the In₃B₂PAs₄ (100) surface in Imm2, orthorhombic (film 7.6 angstroms in thickness) was studied in MS1, where its E_vac − EF equals 4.38 eV. Within HSE06, the (110) surface of Fe2HfF8 in I-42m (3.5 Å film) (remark: doubtful: the run may have ended in a false, metastable or unconverged electronic or spin state) is found to have a VBM depth below vacuum of 7.57 eV. A two-dimensional (2D) nanosheet of germanium selenide in R3̄m, rhombohedral (2L) was studied in rVV10, where its electron band mass equals 0.14 mₑ. The (10-10) surface of NbCu2 in P6/mmm (11.0 Å film) was studied in r2SCAN+D3(BJ)-ATM, where its electronic DOS in a window of about ±0.2 eV centered on the Fermi energy equals 0.644 states/eV per atom. Within HISS, K2AgVS4 in Fddd is found to have a calculated band gap of 2.76 eV. Within LDA, FeRuPd₂Ni₄B₄ in Amm2, orthorhombic (remark: doubtful: it includes the strain energy of another functional's geometry) is found to have an alloy formation enthalpy from the Fmm2 parent compounds FePdNi₂B₂ and RuPdNi₂B₂ of 11.58 meV atom⁻¹. Within r2SCAN+rVV10+SOC, Pb on the Al site in PdAl₂ in Fm3̄m, cubic (1/32 substitution) (remark: doubtful: it includes the strain energy of another functional's geometry) is found to have a substitution energy of 1.19 eV. The (100) surface of MgZn2S2Se in Imm2 (11.7 Å film) was studied in HSE06, where its calculated band gap equals 3.36 eV. Within r2SCAN, Nb₂IrPdSi₂ in Pmc2₁, orthorhombic is found to have an electronic DOS in a window of about ±0.4 eV centered on the Fermi energy of 0.465 states/eV per atom. Within r2SCAN-L, a neutral Al-on-Nb antisite defect in NbNiCuAl in F4̄3m, cubic (32-atom supercell) is found to have an electronic DOS in a window of about ±0.4 eV centered on the Fermi energy of 0.462 states/eV per atom. Within HSE06, Cs₂GeBr₃Cl₂I in Cm, monoclinic is found to have an electron band mass of 0.50 mₑ. the ZrTa₂Nb₃ (110) surface in P4/mmm, tetragonal (film 4.7 angstroms in thickness) was studied in HSE06, where its E_vac − EF equals 4.44 eV. The (11-20) surface of NiAgCu2 in R3m (7.9 Å film) was studied in HSE06, where its net magnetization equals 0.24 μB per atom. Within r2SCAN+rVV10, V₂MoCr in Fm3̄m, cubic is found to have a volume per atom of 13.2 Å³/atom. Within HSE06, Ga on the Pb site in BaPbHf₂O₆ in Amm2, orthorhombic (1/4 substitution) is found to have a calculated largest gap near EF of 2.030 eV, a calculated energy of the lowest unoccupied state relative to the highest occupied state of 2.030 eV, a cell spin magnetic moment of 1 μ_B and a maximum spin magnetic moment on a single atom of 0.224 μ_B. Sc7TaAg4Zn4 in I4/mmm (middle pair) was studied in BEEF-vdW (remark: doubtful: it includes the strain energy of another functional's geometry), where its pair interaction energy (negative = attractive) equals -0.158 eV.